MgMn5SSe5 [Cm], on the lattice of Ca5MgSSe5
functional: GGA-PBEsol
net magnetic moment μ: 2.08 μB per atom

scheelite ScVO₄
functional: LDA
enthalpy of formation: -3.21 eV per atom

half-Heusler MgPtSb, ε_biax = -0.5% in the (110) plane
functional: GGA-PBEsol
volume: 20.5 Å3/atom

Hf2ZrS2Se4 [P3m1]
functional: LDA
calculated minimum direct band gap: 0.903 eV

Al₂Ga₄As₃Sb₃ [P3m1]
functional: PET-OMat-S+D3(BJ) (machine-learned potential)
elastic modulus C44: 28.51 GPa
Poisson's ratio (Voigt–Reuss–Hill average): 0.267
empirically estimated Vickers hardness: 4.878 GPa
polycrystalline longitudinal elastic wave velocity v_l: 4.527 km s⁻¹
isotropic aggregate V_S: 2.552 km s⁻¹
elastic Debye temperature θ_D: 286.2 K

VPd [Pmma], +1.5% uniaxial strain along [100], other dimensions held
functional: HSE12
calculated energy band gap: 0.00 eV

CoIn4 [Pm-3m]
functional: GGA-PBEsol
Drude plasma energy ħω_p averaged over directions: 4.545 eV
direction-averaged ρλ: 15.87 10⁻¹⁶ Ω m²
Poisson's ratio (Voigt–Reuss–Hill average): 0.339
polycrystalline longitudinal elastic wave velocity v_l: 3.634 km s⁻¹
isotropic aggregate V_S: 1.794 km s⁻¹
elastic Debye temperature θ_D: 208.6 K

Nb₂VC₃ [P-3m1]
functional: HSE
volume: 10.3 Å3/atom